DFT results

Ge31 Si1 in I-43m by r2SCAN -> net moment 0.00 μB per atom
Al1 Sb1 Te1 Zn1 in R3m by r2SCAN+rVV10 -> density 4.95 g/cm³, energy above competing phases 9 meV/atom, cohesive energy 3.06 eV/atom
Al1 B1 O3 in R-3c, temperature: 300 by Boltzmann equation in PET-OMat, on a structure that the potential relaxed and DFT didn't -> share of the lattice thermal conductivity that is tunnelling between modes at 300 K by the Boltzmann equation in a learned potential 1.35 %, share of the heat-carrying phonons' scattering that is by four-phonon collisions at 300 K by the Boltzmann equation in a learned potential 3.6 %, free path beyond which half of the heat is carried at 300 K by the Boltzmann equation in a learned potential 33.3 nm, lattice thermal conductivity along a at 300 K by the Boltzmann equation in a learned potential 36.72 W/(m K), lattice thermal conductivity along b at 300 K by the Boltzmann equation in a learned potential 36.72 W/(m K), lattice thermal conductivity along c at 300 K by the Boltzmann equation in a learned potential 35.92 W/(m K)
Ni1 Re3(30-31) surface in P63/mmc, treated as non-magnetic by r2SCAN -> surface energy 3.46 J/m²
Mg4 S1 Te3 in Pmm2 by r2SCAN+rVV10 -> lattice thermal conductivity in its best direction at 300 K by the Boltzmann equation in r2SCAN 9.53 W/(m K)
F10 Hf2 K4 O2 in C2/m by r2SCAN+rVV10 -> density 3.86 g/cm³, energy above competing phases 148 meV/atom, cohesive energy 5.09 eV/atom
Mo1 Te16 W7 in P-6m2, temperature: 300 by r2SCAN+rVV10 -> lattice thermal conductivity in its best direction at 300 K by the Boltzmann equation in r2SCAN 23.54 W/(m K), mean lattice thermal conductivity with one isotope of each element at 300 K by the Boltzmann equation in r2SCAN 16.93 W/(m K), share of the heat-carrying phonons' scattering that is by four-phonon collisions at 300 K by the Boltzmann equation in r2SCAN 3.6 %, free path beyond which half of the heat is carried at 300 K by the Boltzmann equation in r2SCAN 183.5 nm, lattice thermal conductivity along a at 300 K by the Boltzmann equation in r2SCAN 23.54 W/(m K), lattice thermal conductivity along b at 300 K by the Boltzmann equation in r2SCAN 23.54 W/(m K)
Ba1 Ca2 O18 Sn3 Te3 in P312 by r2SCAN -> net moment 0.00 μB per atom